vdW-DF2 gives HCHO on clean TiN(100) (not dissociated, surface concentration 0.86E14 cm-2) a min. d(O–Ti), adsorbate O to surface Ti of 1.85 Å.

r2SCAN+rVV10 gives acetylacetone (enol) adsorbed on fluorinated anatase TiO2(101), with 5.2 terminal F and 5.2 bridging F per nm² (coverage 0.86 per nm², intact) (remark: a bond of the surface opens) a min. d(O–Ti), adsorbate O to surface Ti of 2.05 Å, a d_min(H···F) for O-H···F hydrogen bonds donated by the adsorbate of 1.56 Å, a largest change in O–H bond distance upon adsorption of -0.039 Å, a largest change in C–O bond distance upon adsorption of 0.021 Å and a largest change in C-C bond length on adsorption of -0.014 Å.